First-principles data

At the HSEsol level, Tl2Nb3Br9 (C2/m) shows a computed smallest direct band-gap energy Eg,dir of 1.55 eV, a theoretical density of 5.73 g/cc and an energy relative to the most stable decomposition products of -20 meV atom⁻¹. According to HSE06+D3, AgRuO(PO4) (Pnna) (remark: the magnetic order is undecided) has a max. atomic moment of 1.13 Bohr magnetons, a volume magnetization μ0M of 0.00 T and an energetic preference for ferromagnetism over the lowest-lying alternative ordering of -97 meV per magnetic atom.